Simulation summary

4H-SiC (space group P63mc), Fe on Si's site, 4H polytype, charge +1, spin 3/2, on the hexagonal site of Si, about C3v symmetry, nucleus: C with 3 Si at 1.89 to 1.91 Å and 1 Fe at 1.95 Å, 1.95 Å from the atom with the most spin, mean of 3 alike by PBEsol on HSE06 geometries (remark: the ground state is unsure; not a gapped ground state in this method) => isotropic ¹³C hyperfine coupling a -4.81 MHz, axial ¹³C hyperfine coupling b (A∥ = a + 2b) -1.81 MHz, net spin on the atom (in its Voronoi cell) 0.001 electrons